Crystal  Space group  System  Method  Remark  Result  measured
gamma′-Ni3Al  Pm-3m  +1.6% biaxial strain in the (001) plane, other dimensions held  MS0  -  magnetic moment 0.26 μB per atom  unstrained Ni3Al (L12, Pm-3m): saturation moment per atom = 0.0575 μB
Ti₃Zn₂Ga  P4/mmm  -  r2SCAN  -  atomic volume 15.3 Å³ per atom  -
RuNi3Si8  Pm-3m  +0.8% biaxial strain in the (001) plane  r2SCAN  -  basal-plane ρe-ph at room temperature 14.79 uOhm cm; phonon-limited electrical resistivity ρc at room temperature 16.36 uOhm cm; electron-phonon coupling strength λ 0.285; electron MFP at room temperature 13.87 nm  -
Cd₅SSeTe₃  R3m  [0001] axis strained by +1.6%, remaining dimensions unchanged  PBEsol  -  lowest Γ-point phonon frequency excluding acoustic modes (imaginary reported as negative) 21.44 1/cm  -
Mo2CuRuNi2Ga2  C222  -  PBEsol  -  density 9.785 g/cm³; mean nearest-neighbor separation 2.603 Å; unit cell dimension a 5.296 Å; lattice constant b 7.396 Å; c-axis lattice parameter 5.314 Å; average Mo-site bond length (12 nearest neighbors) 2.641 Å  -
Mg₂C₃  C2/m  +1.2% axial strain in the [001] direction  LDA  -  atomic volume 10.5 Å³ per atom  -
GaVO₄  C2/m  -  PET-MAD-S 1.6 (machine-learned potential)  -  atomic volume 11.4 Å³ per atom  -
MgCu₂GeTe₂Se₂  Fmm2  -  AM05  -  ΔHf -0.26 eV/atom  -
LaAuZn₂Al  Imm2  -  HSE12s  -  electronic density of states near the Fermi level (within about 0.2 eV) 0.520 states/eV per atom  -
MgZn₈  I4/mmm  -  MACE-MPA-0 (machine-learned potential)  -  ΔHf -0.01 eV/atom  -
BaSrNi₂Ru₂Ge₄  C222  lattice fixed to that of BaCaNi₂Ru₂Ge₄  HSE06  -  computed E_gap 0.00 eV  -
Hf₂TiSnC₄  P3m1  -  PET-MAD-S 1.6 (machine-learned potential)  -  Hill-averaged shear modulus GH 52.02 GPa; E_Hill 139.0 GPa; C11 239.2 GPa; C12 128.8 GPa; C13 112.9 GPa; C33 143.2 GPa  -
In2Ga3N4Sb  R3m  -  LDA  -  electronic density of states near the Fermi level (within about 0.2 eV) 0.120 states/eV per atom  -
PbSnSSe  R3m  -  PBEsol  -  ΔHf -0.50 eV/atom  -
In2STeSe  Cc  -  r2SCAN-L  -  mixing energy relative to In₂STe₂ and In₂SSe₂ in the Imm2 structure 4.120 meV/atom  -
MgAlInSe₄  Imma  -  r2SCAN  doubtful  directionally averaged hole effective mass (harmonic mean) 0.694 m_0  -